{"formula": "Ca2MgTeS2", "sg": "#71", "xc": "GGA-PBEsol", "remark": "doubtful: the cell and its end members may not have kept one structure", "ΔE_mix vs. Immm Ca2MgS3 and Immm Ca2MgTe3 [meV per atom]": 59.45}
{"formula": "Ca2MgTe2S", "sg": "#71", "xc": "HSE", "remark": "doubtful: the cell and its end members may not have kept one structure", "ΔE_mix vs. Immm Ca2MgS3 and Immm Ca2MgTe3 [meV per atom]": 41.73}